First-principles data

compound & space group & case & functional & remark & result \\
\hline
S$_2$Te$_3$Zn$_5$ & #160 & -0.75% [1$\bar{1}$00] uniaxial strain & DFT (PBEsol) & - & strain energy 0.306 meV per atom; uniaxial stress (tension positive) -0.541 GPa \\
GaIn$_3$O$_6$ & #146 & -3% isotropic strain within the (0001) plane & DFT (PBEsol) & doubtful & strain energy 24.52 meV per atom \\
h-BN & P63/mmc & -0.8% uniaxial strain along [11-20] & rev-vdW-DF2 & - & electron band mass 0.52 m_0 \\
N$_6$Nb$_2$Ta$_3$V & #143 & +2.4% isotropic strain within the (0001) plane & r²SCAN+SOC & - & computed bandgap 0.00 eV \\